{"compound": "reaction Rh(CH2CHCHCH2)Cp(g) + 1/4 CH3OH(g) → Rh(s) + CpH(g) + CH2CHCHCH2(g) + 1/4 CO(g)", "method": "CCSD(T) with measured sublimation enthalpies", "298 K reaction enthalpy [eV]": 0.21}
{"compound": "reaction MoO2(acac)2(g) + 3 H2O(g) → Mo(s) + 1/2 C2H4(g) + 9 HCHO(g)", "system": "acac: acetylacetonate", "method": "CCSD(T) with measured sublimation enthalpies", "298 K reaction enthalpy [eV]": 10.05}
{"compound": "reaction RuOF4(g) + 4/3 BH3(g) → Ru(s) + 4/3 BF3(g) + H2(g) + H2O(g)", "method": "ωB97M(2) with measured sublimation enthalpies", "remark": "the same calculation in ωB97M-V missed its lab check", "298 K reaction enthalpy [eV]": -11.31}
{"compound": "the reaction Ir(acac)(CO)2(g) + 19/2 O3(g) → Ir(s) + 3 CO2(g) + 4 CO(g) + 19/2 O2(g) + 7/2 H2O(g)", "system": "acac: acetylacetonate", "method": "CCSD(T) with measured sublimation enthalpies", "298 K reaction enthalpy [eV]": -32.88}